Computed values

We ran HSE06@PBE on BaSrZr2O6 (Cmmm) and found that its computed band gap is 5.04 eV.
We ran MACE-MPA-0 (machine-learned potential) on Ni₂PdSn (Fm-3m, no. 225) and found that its lowest optical phonon at the zone centre (negative if imaginary) is 130.7 cm⁻¹.
When HfPtS₄ (P2/m, no. 10) (+1.6% isotropic strain within the (001) plane) is calculated with optB88-vdW, the computed smallest direct gap is 0.872 eV.
We ran DFT (PBEsol) on Pb₃ZrSn₂O₉ (Cmmm, no. 65) and found that its electron effective mass is 0.31 electron masses.
We ran HSE06@PBE on BiSbS₃ (C2, no. 5) (+1% isotropic strain within the (001) plane) and found that its computed band gap is 1.40 eV.
When Y₂GaIn₂As (Amm2, no. 38) is calculated with DFT (PBE), the density of states within about 0.2 eV of the Fermi level is 0.367 states/eV per atom.
We ran DFT (PBE) on Pb₂CdSn₃Te₆ (P4/mmm, no. 123) and found that its bulk modulus is 40 GPa.
We ran LDA+U on LaNiO₃ (Pm-3m, no. 221) and found that its density of states within about 0.2 eV of the Fermi level is 0.232 states/eV per atom.